Simulation summary

compound	theory	remark	vertical height of Cu above the outermost atomic layer of the monolayer, charge state 0 [Å]	Bader partial charge on the Cu atom, cell charge 0 [e]	N_↑ − N_↓ (q = -1) [μ_B]	shortest Cu–P bond length, charge state -1 [Å]	Bader partial charge on the Cu atom, cell charge -1 [e]
Cu adatom on free-standing monolayer phosphorene	HSE06 hybrid DFT	such sites, shapes and spins missed their lab check	1.15	0.32	0.0	2.24	0.27